DFT results

Task: estimate the PBEsol result for rhombohedral FeRh2In [R-3m] (remark: not the ground state).
Answer: mean atomic volume 15 Å3/atom